Computed values

| crystal | space group | method | magnetic moment [μB per atom] |
|---|---|---|---|
| PbMnO(BO3) | Pnma, orthorhombic | r2SCAN+U | 0.57 |
| NiPt3S4 | P42/m | DFT-r2SCAN | 0.00 |
| Rb2NbHO3 | I4mm | DFT-HSE06 | 0.00 |
| Ca2Mn2Ni15 | R-3m, rhombohedral | DFT-r2SCAN | 0.86 |